Calculated properties

Formula; Case; Method; Remark; Final-state (screening) part of the Al 2p3/2 shift (relative to the substrate's own line) [eV]
AlN(0001), with three F for every four top Al atoms; "surface Al atom (bonded to 3 N, and to C of the adsorbate; 1.8 Å below the adsorbate-free surface's top heavy atom) beside intact adsorbed CO, coverage 1.00 per nm²"; r²SCAN ΔSCF on r²SCAN+rVV10 geometries; "its lab check passed, but had no case like this; the slab has an unscreened polarization field; a bond of the surface opens"; 0.22